Simulation summary

Within PBEsol, the (010) surface of GeSiO4 in Pc (10.2 Å film) is found to have a γ_surf of 1.3 J m⁻². Within PET-OMat-S (machine-learned potential), a neutral vacancy on the Al sublattice (VAl) in InAlPSb in P3m1, No. 156 (36-atom cell, from the pure elements) is found to have a defect formation enthalpy ΔHf of 2.8 eV. S incorporated on the N sublattice (SN) (site 1 of 4) in α-Si₃N₄ (1 in 16) was studied in PBE, where its net μ_spin per cell equals 1 Bohr magnetons and its highest spin magnetic moment among all atomic sites equals 0.121 Bohr magnetons. Within HSE06, an ultrathin sheet of HfPtSSe₃ in Pm, No. 6 (2 layers) is found to have a calculated lowest direct band-gap energy E_dir of 1.294 eV.